Calculations on F6PbSi (space group R-3m) with the Bethe-Salpeter equation (on r2SCAN's bands) yield a S1 exciton binding energy (BSE) of 1.337 eV, a splitting between the lowest singlet and the lowest bright exciton of 0.000 meV, an E(first non-dark singlet) − E(S1) of 0.000 meV, a first bright exciton's total oscillator strength of 16.12 per nm³, a lowest bright exciton oscillator strength for optimally polarised light of 24.2 per nm³ and an exciton singlet–triplet splitting of 1002.3 meV.

With r2SCAN+rVV10, we obtain for AgAlTe2 (space group P-4m2) (temperature: 300) a κL along the highest-κ direction at 300 K (r2SCAN, BTE) of 2.62 W/(m K), a directionally averaged lattice thermal conductivity κl at 300 K for a monoisotopic composition (Peierls–Boltzmann equation, r2SCAN) of 2.30 W/(m K), a r2SCAN BTE 4ph share of heat-carrying phonon scattering at T = 300 K of 27.1 %, a phonon MFP at 50% of cumulative κL at 300 K from the Boltzmann transport equation with r2SCAN of 13.9 nm, a κ_lat along the a axis at 300 K from the phonon Boltzmann equation in r2SCAN of 2.62 W/(m K) and a b-axis κl at T = 300 K obtained by solving the BTE with the r²SCAN functional of 2.62 W/(m K).

Calculations on Ca2Ga2O5 (space group Ima2) with DFT (r2SCAN) yield an electronic dielectric constant of 3.62, a frequency of the lowest Γ-point optical mode of 114 cm⁻¹ and a highest Γ-point phonon frequency including LO–TO splitting of 757 cm⁻¹.

With HSEsol, we obtain for CoFeSe2 (space group P-4m2) a magnetization M of 0.00 μB/atom.